Computed values

Within RPBE//r2SCAN+rVV10, the reaction O-Hf(OiPr)3* → O-HfH(OiPr)2* + Me2C=O (β-hydride elimination; following O-H* + Hf(OiPr)4 → O-Hf(OiPr)3* + iPrOH; the grafted Hf is bonded to one O and one OH of the surface) on α-cristobalite SiO2(101) surface with 4.9 single silanol groups/nm² (simulation box cross-sectional area: 1.63 nm2) (remark: not checked against measurements) is found to have an energy of the separated products relative to the initial state of 1.86 eV, a ΔE_rxn to the adsorbed products, prior to product desorption of 1.72 eV and a desorption energy of the gaseous byproduct of 0.14 eV. Within r2SCAN+rVV10, the reaction O-H* + BCl3 → O-BCl2* + HCl (first ligand exchange) on hydroxylated monoclinic HfO2(-111), with 2.3 terminal OH, 2.3 bridging OH and 2.3 H2O per nm² (1.31 nm² cell) (remark: not checked against measurements) is found to have an overall reaction energy at the most favourable site found (isolated reactants → isolated products) of -1.68 eV. Within optB88-vdW//rev-vdW-DF2, SiBrI2* → SiI2* + Br* on the Mo/Si-terminated (110) surface of tetragonal MoSi2 (remark: not checked against measurements) is found to have a ΔE of reaction with adsorbates at infinite separation of -0.13 eV. the elementary reaction ZrCl4(ads) + AlCl2(ads) → AlCl3(ads) + ZrCl3(ads) on the Al-terminated (110) surface of ZrAl3 (D0_23) was studied in r2SCAN+rVV10//rev-vdW-DF2 (remark: this method puts whole depositions too far uphill), where its ΔE of reaction with adsorbates at infinite separation equals 0.53 eV. the reaction Ni(CH2CHCH2)(Cp)* → Ni(Cp)* + CH2CHCH2* on Si-terminated NiSi2(111) precovered with 15.6 Ni per nm² (slab area 1.15 × 10⁻¹⁴ cm² per cell) was studied in r2SCAN+rVV10//rev-vdW-DF2 (remark: this method puts whole depositions too far uphill), where its ΔE of reaction with adsorbates at infinite separation equals -0.31 eV. Within r2SCAN+rVV10, the etch step (*Ge)2(*SiH)Ge• + Br2(g) → (*Ge)2(*SiH)GeBr + Br(g) (the dangling bond taking Br from Br2) on Si0.5Ge0.5(100)-(2×1), with one H on each dimer atom (1.22 nm² cell) (remark: not checked against measurements; one random arrangement of the alloy; other bonds change too; without the halogen atom's spin-orbit coupling) is found to have an overall reaction energy (isolated reactants to isolated products) of -1.11 eV. Within rev-vdW-DF2, CH3OH(ads) → CH3(ads) + OH(ads) on mixed-terminated (Hf/N) HfN(100) (remark: not checked against measurements) is found to have a ΔE of reaction with adsorbates at infinite separation of -2.03 eV. Within rev-vdW-DF2, AlH(CH3)2* → Al(CH3)2* + H* on Al/Ru-terminated RuAl(110) (remark: this method puts whole depositions too far uphill) is found to have a ΔE of reaction with adsorbates at infinite separation of -0.10 eV.